First-principles data

- orthorhombic In<sub>2</sub>AlP<sub>2</sub>Sb (Imm2, #44): PBEsol bulk modulus B 62 GPa
- tetragonal NaLiH<sub>2</sub> (P4/mmm, #123): PBEsol+D3(BJ) bulk modulus B 32 GPa
- rhombohedral Ti<sub>4</sub>NbAl<sub>2</sub>C<sub>3</sub> (R3m, #160): PET-MAD-S 1.6 (machine-learned potential) bulk modulus B 157 GPa
- PbSn2SSe2 (P3m1): PBEsol bulk modulus B 57 GPa